Compound & Space group & Method & Theoretical electronic band gap [eV] \\
\hline
EuPb$_3$ & P4/mmm, No. 123 & DFT (PBEsol) & 0.00 \\